First-principles data

When the reaction [C4H10O3P]* + Mo(cht)(CO)3 → [C4H10O3P]Mo(cht)(CO)2* + CO (Mo(cht)(CO)3 = tricarbonyl(cycloheptatriene)molybdenum) at a full inhibitor layer of butylphosphonic acid (bound by BuPO3H2 → PC4H10O3* + ½ H2; 5.6 per nm²) on TiN (100), bare (supercell area 1.78 nm², p_gas = 10 Pa) is calculated with transition-state theory on r²SCAN+rVV10 (remark: not checked against measurements; a structure isn't fully relaxed; from a constrained structure, not a true saddle; the final products' energy is unknown; with estimated vibrations), the log10 of the net rate per site in s⁻¹, ignoring competing reactions (150 °C) is -111.0, the log10 of the net rate per site in s⁻¹, ignoring competing reactions (250 °C) is -90.4 and the log10 of the net rate per site in s⁻¹, ignoring competing reactions (350 °C) is -76.4.
We ran transition-state theory on optB88-vdW//r²SCAN+rVV10 on the reaction Mo(CO)6 → Mo(CO)5* + CO at a full inhibitor layer of HCOOH (bound by HCOOH + OH* → CHO2* + H2O; 4.1 per nm²), less one molecule per cell, on OH-terminated amorphous SiO2 (4.1 OH nm⁻²) (supercell area 1.45 nm², p_gas = 10 Pa) (remark: not checked against measurements; one patch of a glass that a learned potential made; the slab has a lower form; with estimated vibrations) and found that its log10 of the net rate per site in s⁻¹, ignoring competing reactions (150 °C) is -10.6, its log10 of the net rate per site in s⁻¹, ignoring competing reactions (250 °C) is -8.5 and its log10 of the net rate per site in s⁻¹, ignoring competing reactions (350 °C) is -7.1.